Calculated properties

When NaLiS in P4/nmm is calculated with PBEsol, Reuss's bound at 300 K, the PBEsol Reuss bulk modulus KR at 300 K is 33.2 GPa.
When BaCaCl4 in C2/c, #15 is calculated with PBEsol, Reuss's bound at 300 K, the PBEsol Reuss bulk modulus KR at 300 K is 26 GPa.
When Ni3Al7 in Im-3m, #229 is calculated with PBEsol, Reuss's bound at 300 K, the PBEsol Reuss bulk modulus KR at 300 K is 118 GPa.
When half-Heusler LiMgP in F-43m is calculated with PBEsol, Reuss's bound at 300 K, the PBEsol Reuss bulk modulus KR at 300 K is 52.4 GPa.
When BaZnPF in P4/nmm, #129 is calculated with PBEsol, Reuss's bound at 300 K, the PBEsol Reuss bulk modulus KR at 300 K is 57 GPa.
We ran PBEsol, Reuss's bound at 300 K on Ba2ClF3 in P4/nmm and found that its PBEsol Reuss bulk modulus KR at 300 K is 49 GPa.
We ran PBEsol, Reuss's bound at 300 K on CaRuGe in P4/nmm and found that its PBEsol Reuss bulk modulus KR at 300 K is 62 GPa.
When YbU2ON2 in I4/mmm is calculated with PBEsol, Reuss's bound at 300 K, the PBEsol Reuss bulk modulus KR at 300 K is 186.4 GPa.
When ilmenite-type MgSnO3 is calculated with PBEsol, Reuss's bound at 300 K, the PBEsol Reuss bulk modulus KR at 300 K is 141.6 GPa.
We ran PBEsol, Reuss's bound at 300 K on zircon-type ScPO4 in I4_1/amd, #141 and found that its PBEsol Reuss bulk modulus KR at 300 K is 150 GPa.
When MgB2O4 in Ama2, #40 is calculated with PBEsol, Reuss's bound at 300 K, the PBEsol Reuss bulk modulus KR at 300 K is 165 GPa.
We ran PBEsol, Reuss's bound at 300 K on AgIO3 in P2_12_12_1, #19 and found that its PBEsol Reuss bulk modulus KR at 300 K is 30.3 GPa.
We ran PBEsol, Reuss's bound at 300 K on La8Ni4Al4I3 in P-6m2, #187 and found that its PBEsol Reuss bulk modulus KR at 300 K is 33 GPa.
When MgZn3Te4 in P-4m2, #115 is calculated with PBEsol, Reuss's bound at 300 K, the PBEsol Reuss bulk modulus KR at 300 K is 45 GPa.
When LuIr2B2 in Fddd, #70 is calculated with PBEsol, Reuss's bound at 300 K, the PBEsol Reuss bulk modulus KR at 300 K is 204.9 GPa.